When K2RhO2F in P-3m1 is calculated with PBEsol, the frequency of the lowest Γ-point optical mode (negative values denote imaginary frequencies) is 102.1 cm^-1, the ε∞ (isotropic average) is 5.157, the isotropically averaged refractive index n(λ → ∞) is 2.271 and the optical birefringence (extraordinary minus ordinary) is -0.749.